DFT results

PBE+D3(BJ) predicts that ordered Sb2Se0.25S0.25Te2.5 in #2 has an average bond length from S to its 6 closest atoms of 2.973 Å.